the aqueous cleavage of the Si-O bond of Si(OH)3-OB(OH)3⁻ (a cluster model of borosilicate glass) by HF2⁻ (3 further explicit waters, etchant at 1 mol/L, associative path) was studied in ωB97M-V/SMD//B3LYP-D4 (remark: this method missed its lab check; continuum solvation is poor at so high a charge), where its Gibbs energy of activation at 25 °C taken as the largest increase from the reactants or any preceding minimum equals 56.3 kJ/mol, its log10 of the per-bond transition state theory rate in s⁻¹ at 25 °C in 1 M etchant equals 2.9 and its decimal logarithm of the second-order Eyring rate coefficient per bond in dm³ mol⁻¹ s⁻¹ at 25 °C and infinite dilution equals 2.9.
Within ωB97M-V/C-PCM//B3LYP-D4, the aqueous cleavage of the Sc-N bond of Sc(OH)2(H2O)-NHSc(OH)2(H2O) (a cluster model of ScN) by HF (3 further explicit waters, etchant at 1 mol/L, a path on which the metal first binds the new group) (remark: this method missed its lab check; the metal has fewer neighbors than in many solids, so may react far more easily than its film; the metal may hold too few waters; ωB97M-V's barriers on metals are below measured ones; forms with a further bridge, which can be much lower, were left out) is found to have a Gibbs energy of activation at 25 °C taken as the largest increase from the reactants or any preceding minimum of 85.9 kJ/mol and a log10 of the per-bond transition state theory rate in s⁻¹ at 25 °C in 1 M etchant of -2.3.
Si–O bond cleavage in Si(OH)3-OSi(OH)3 (a cluster model of SiO2) by HF2⁻ in aqueous solution (with 6 extra explicit water molecules and 1 M etchant, via an associative route) was studied in PBE0-D3(BJ)/SMD//B3LYP-D4 (remark: this method missed its lab check), where its Gibbs energy of activation at 25 °C taken as the largest increase from the reactants or any preceding minimum equals 51.5 kJ/mol and its log10 of the per-bond transition state theory rate in s⁻¹ at 25 °C in 1 M etchant equals 3.8.
the aqueous cleavage of the Si-O bond of Si(NH2)3-OSiH3 (a cluster model of silicon oxynitride) by F⁻ (3 further explicit waters, etchant at 1 mol/L, associative path) was studied in ωB97M-V/SMD//B3LYP-D4 (remark: this method missed its lab check), where its Gibbs energy of activation at 25 °C taken as the largest increase from the reactants or any preceding minimum equals 69.3 kJ/mol, its log10 of the per-bond transition state theory rate in s⁻¹ at 25 °C in 1 M etchant equals 0.6 and its decimal logarithm of the second-order Eyring rate coefficient per bond in dm³ mol⁻¹ s⁻¹ at 25 °C and infinite dilution equals 0.6.
In–O bond cleavage in In(OH)2(H2O)-OIn(OH)2(H2O) (In2O3 cluster model) by acetic acid in aqueous solution (extra explicit waters: 3, etchant: 1 M, path: new group binds to the metal first) was studied in ωB97M-V/SMD//B3LYP-D4 (remark: this method missed its lab check; the metal has fewer neighbors than in many solids, so may react far more easily than its film; the metal may hold too few waters; ωB97M-V's barriers on metals are below measured ones; forms with a further bridge, which can be much lower, were left out), where its Gibbs free energy barrier at 25 °C (largest rise from the reactants or any preceding minimum, including off-path minima) equals 42.1 kJ/mol and its log10 of the per-bond transition state theory rate in s⁻¹ at 25 °C in 1 M etchant equals 5.4.
the aqueous cleavage of the Si-H bond of SiH(SiH3)2-H (a cluster model of silicon) by water (no further explicit waters, etchant at 1 mol/L, direct path with no adduct) was studied in PBE0-D3(BJ)/SMD//B3LYP-D4 (remark: this method missed its lab check), where its Gibbs energy of activation at 25 °C taken as the largest increase from the reactants or any preceding minimum equals 172.9 kJ/mol and its log10 of the reaction rate per bond in 1/s from the Eyring equation for pure water at 25 °C equals -17.5.
Within r²SCAN-D4/SMD//B3LYP-D4, Si-Si bond cleavage in Si(OH)F2-SiH3 (a cluster model of silicon) by OH⁻ in aqueous solution (with 3 extra explicit water molecules and 1 M etchant, via an associative route) (remark: this method missed its lab check) is found to have a Gibbs energy of activation at 25 °C taken as the largest increase from the reactants or any preceding minimum of 49.7 kJ/mol and a log10 of the per-bond transition state theory rate in s⁻¹ at 25 °C in 1 M etchant of 4.1.
Within LC-ωPBE-D3(BJ)/SMD//B3LYP-D4, H3PO4-facilitated water attack on cluster-modeled SiCN (Si(CH3)2(NH2)-NHSiH3) with Si-N bond rupture in an aqueous medium (microsolvated by 3 extra waters, 1 mol/L etchant, associative route, not the most favorable path found) (remark: this method missed its lab check; ωB97M-V's Si-N barriers are far below those from measured etch rates) is found to have a Gibbs energy of activation at 25 °C taken as the largest increase from the reactants or any preceding minimum of 43.7 kJ/mol.
the wet-etch step in which HCl in water breaks the Si-O bond of the SiO2 cluster model Si(OH)3-OSiH3 (3 extra explicit H2O, [preassociated etchant] = 1 M, associative mechanism) was studied in ωB97M-V/C-PCM//B3LYP-D4 (remark: this method missed its lab check), where its Gibbs energy of activation at 25 °C taken as the largest increase from the reactants or any preceding minimum equals 84.4 kJ/mol and its log10 of the reaction rate per bond in 1/s from the Eyring equation at 25 °C with the preassociated etchant complex at 1 M equals -2.0.
Within LC-ωPBE-D3(BJ)/SMD//B3LYP-D4, B–O bond cleavage in B(OH)2-OB(OH)2 (a cluster model of B2O3) by OH⁻ in aqueous solution (with 3 extra explicit water molecules and 1 M etchant, via an associative route) (remark: this method missed its lab check) is found to have a Gibbs energy of activation at 25 °C taken as the largest increase from the reactants or any preceding minimum of 47.8 kJ/mol and a log10 of the per-bond transition state theory rate in s⁻¹ at 25 °C in 1 M etchant of 4.4.
the aqueous cleavage of the Si-O bond of SiF3-OSi(OH)3 (a cluster model of SiO2) by water (helped by NH4⁺) (microsolvated by 3 extra waters, 1 mol/L etchant, associative route, not the most favorable path found) was studied in ωB97M-V/C-PCM//B3LYP-D4 (remark: this method missed its lab check), where its Gibbs energy of activation at 25 °C taken as the largest increase from the reactants or any preceding minimum equals 47.5 kJ/mol.
Y–O bond cleavage in Y(OH)2(H2O)-OY(OH)2(H2O) (a cluster model of Y2O3) by OH⁻ in aqueous solution (hydrolysis in 1 M etchant with 3 extra explicit solvent waters) was studied in r²SCAN-D4/SMD//B3LYP-D4 (remark: this method missed its lab check; the metal has fewer neighbors than in many solids, so may react far more easily than its film; the metal may hold too few waters; ωB97M-V's barriers on metals are below measured ones; forms with a further bridge, which can be much lower, were left out), where its Gibbs energy of activation at 25 °C taken as the largest increase from the reactants or any preceding minimum equals 30.7 kJ/mol and its log10 of the per-bond transition state theory rate in s⁻¹ at 25 °C in 1 M etchant equals 7.4.
Within ωB97M-V/C-PCM//B3LYP-D4, hydrolytic Si–O cleavage facilitated by aqueous H2PO4⁻ in a Si(OSiH3)2(OH)-OSiH3 cluster representing SiO2 (with 3 extra explicit water molecules and 1 M etchant, via an associative route) (remark: this method missed its lab check) is found to have a Gibbs energy of activation at 25 °C taken as the largest increase from the reactants or any preceding minimum of 54.8 kJ/mol and a log10 of the per-bond transition state theory rate in s⁻¹ at 25 °C in 1 M etchant of 3.2.
Within LC-ωPBE-D3(BJ)/SMD//B3LYP-D4, aqueous Ge-Si oxidation by CH3CO3H (SiGe cluster model: Ge(OH)3-SiH3) (+3 explicit H2O, 1 M etchant, 1-step oxidation, alternative to the lowest route found) (remark: this method missed its lab check; ωB97M-V's barriers for Ge and SiGe are far above those from measured etch rates) is found to have a Gibbs energy of activation at 25 °C taken as the largest increase from the reactants or any preceding minimum of 84.8 kJ/mol.
Within LC-ωPBE-D3(BJ)/SMD//B3LYP-D4, the aqueous cleavage of the Sn-O bond of Sn(OH)3-OGa(OH)2(H2O) (a cluster model of an oxide of In, Ga, Zn or Sn, such as IGZO or ITO) by water (hydrolysis in pure water, 3 additional explicit water molecules) (remark: this method missed its lab check; the metal has fewer neighbors than in many solids, so may react far more easily than its film; the metal may hold too few waters; ωB97M-V's barriers on metals are below measured ones; forms with a further bridge, which can be much lower, were left out) is found to have a Gibbs energy of activation at 25 °C taken as the largest increase from the reactants or any preceding minimum of 42.9 kJ/mol and a log10 of the reaction rate per bond in 1/s from the Eyring equation for pure water at 25 °C of 5.3.
Within ωB97M-V/C-PCM//B3LYP-D4, the aqueous oxidation of the Si-Si bond of SiF-Si at a corner of a ten-atom cage cut from silicon and capped with H, as on a (111) face (a cluster model of silicon) by peracetic acid (3 additional explicit water molecules, 1 M etchant, stepwise oxidation) (remark: this method missed its lab check) is found to have a Gibbs energy of activation at 25 °C taken as the largest increase from the reactants or any preceding minimum of 107.7 kJ/mol and a log10 of the per-bond transition state theory rate in s⁻¹ at 25 °C in 1 M etchant of -6.1.
the splitting of the Si-H bond of the SiGe model compound SiH(GeH3)F-H by the F⁻ anion in water (with 3 extra explicit water molecules and 1 M etchant, via an associative route) was studied in ωB97M-V/SMD//B3LYP-D4 (remark: this method missed its lab check), where its Gibbs energy of activation at 25 °C taken as the largest increase from the reactants or any preceding minimum equals 95.5 kJ/mol, its log10 of the per-bond transition state theory rate in s⁻¹ at 25 °C in 1 M etchant equals -3.9 and its decimal logarithm of the second-order Eyring rate coefficient per bond in dm³ mol⁻¹ s⁻¹ at 25 °C and infinite dilution equals -3.8.
Within r²SCAN-D4/SMD//B3LYP-D4, the aqueous cleavage of the Zn-O bond of Zn(OH)(H2O)2-OIn(OH)2(H2O) (a cluster model of an oxide of In, Ga, Zn or Sn, such as IGZO or ITO) by oxalic acid (extra explicit waters: 3, etchant: 1 M, path: new group binds to the metal first) (remark: this method missed its lab check; rough, as its top isn't a saddle; the metal has fewer neighbors than in many solids, so may react far more easily than its film; the metal may hold too few waters; ωB97M-V's barriers on metals are below measured ones; forms with a further bridge, which can be much lower, were left out) is found to have a Gibbs energy of activation at 25 °C taken as the largest increase from the reactants or any preceding minimum of 40.2 kJ/mol and a log10 of the per-bond transition state theory rate in s⁻¹ at 25 °C in 1 M etchant of 5.8.
Within r²SCAN-D4/SMD//B3LYP-D4, the aqueous TiF3-OTi(OH)3 + HF + H3O⁺ reaction (Ti–O cleavage, TiO2 cluster model) (with 3 extra waters treated explicitly, 1 mol L⁻¹ preassembled etchant, metal first coordinates the incoming group) (remark: this method missed its lab check; the metal has fewer neighbors than in many solids, so may react far more easily than its film; the metal may hold too few waters; ωB97M-V's barriers on metals are below measured ones; forms with a further bridge, which can be much lower, were left out) is found to have a Gibbs energy of activation at 25 °C taken as the largest increase from the reactants or any preceding minimum of 50.3 kJ/mol and a log10 of the reaction rate per bond in 1/s from the Eyring equation at 25 °C with the preassociated etchant complex at 1 M of 4.0.
Within r²SCAN-D4/SMD//B3LYP-D4, the wet-etch step in which HCl in water breaks the Ga-P bond of the GaP cluster model Ga(OH)2(H2O)-PH2 (with 3 extra waters treated explicitly, 1 mol L⁻¹ preassembled etchant, metal first coordinates the incoming group) (remark: this method missed its lab check; the metal has fewer neighbors than in many solids, so may react far more easily than its film; the metal may hold too few waters; ωB97M-V's barriers on metals are below measured ones) is found to have a Gibbs energy of activation at 25 °C taken as the largest increase from the reactants or any preceding minimum of 55.9 kJ/mol and a log10 of the reaction rate per bond in 1/s from the Eyring equation at 25 °C with the preassociated etchant complex at 1 M of 3.0.
Within r²SCAN-D4/SMD//B3LYP-D4, OH⁻-induced cleavage in water of the Si–Ge bond in a Si(OSiH3)2(GeH3)-GeH3 cluster representing SiGe below its native oxide layer (with 3 extra explicit water molecules and 1 M etchant, via an associative route) (remark: this method missed its lab check; ωB97M-V's barriers for Ge and SiGe are far above those from measured etch rates) is found to have a Gibbs energy of activation at 25 °C taken as the largest increase from the reactants or any preceding minimum of 32.9 kJ/mol and a log10 of the per-bond transition state theory rate in s⁻¹ at 25 °C in 1 M etchant of 7.0.
Within DLPNO-CCSD(T)/CBS//B3LYP-D4 plus ωB97M-V/SMD solvation, the aqueous cleavage of the Si-Si bond of SiH2(OH)-SiH2BH3⁻ (a cluster model of boron-doped silicon) by HF (with 3 extra explicit water molecules and 1 M etchant, via an associative route) (remark: this method missed its lab check) is found to have a Gibbs energy of activation at 25 °C taken as the largest increase from the reactants or any preceding minimum of 144.2 kJ/mol and a log10 of the per-bond transition state theory rate in s⁻¹ at 25 °C in 1 M etchant of -12.5.
Within ωB97M-V/C-PCM//B3LYP-D4, water attack on cluster-modeled SiO2 (Si(OH)2F-OSi(OH)3) with Si-O bond rupture in aqueous solution (associative mechanism, in pure water, 3 extra water molecules treated explicitly) (remark: this method missed its lab check) is found to have a Gibbs energy of activation at 25 °C taken as the largest increase from the reactants or any preceding minimum of 53.0 kJ/mol and a log10 of the reaction rate per bond in 1/s from the Eyring equation for pure water at 25 °C of 3.5.
Within LC-ωPBE-D3(BJ)/SMD//B3LYP-D4, the aqueous cleavage of the Si-O bond of Si(OSiH3)2(OH)-OSiH3 (a cluster model of SiO2) by H2SO4 (3 further explicit waters, etchant at 1 mol/L, its parts already together, associative path) (remark: this method missed its lab check) is found to have a Gibbs energy of activation at 25 °C taken as the largest increase from the reactants or any preceding minimum of 69.1 kJ/mol and a log10 of the reaction rate per bond in 1/s from the Eyring equation at 25 °C with the preassociated etchant complex at 1 M of 0.7.